With DFT (PBEsol), we obtain for the (11-20) facet of CdHg3Se2Te2 in No. 160 (d_slab = 4.5 Å) an IP of 5.23 eV.

Calculations on a freestanding sheet of In2SeTe in No. 8 (2-layer) with r²SCAN+D4 (remark: doubtful) yield an IP of 5.40 eV.

With HSEsol, we obtain for the (100) facet of AtBaH in No. 129 (d_slab = 11.8 Å) an IP of 5.12 eV.

With OFR2, we obtain for a freestanding sheet of magnesium tungsten oxide (MgWO4) in No. 15 (2-layer) an IP of 8.17 eV.